{"compound": "SiCl2F3I", "space_group": "Cmce, #64", "system": "1 GPa", "method": "DFT-LDA", "electron effective mass m* [m_0]": 1.51}
{"compound": "LaZnAlGaGe", "space_group": "P4mm, #99", "method": "r2SCAN meta-GGA", "cell volume per atom [Å³ per atom]": 20.0}
{"compound": "La4SnPTe2", "space_group": "P2/m, #10", "method": "SevenNet-0 (machine-learned potential)", "K0 [GPa]": 56}
{"compound": "Heusler InMnAu2", "method": "r2SCAN meta-GGA", "formation enthalpy [eV atom⁻¹]": -0.26}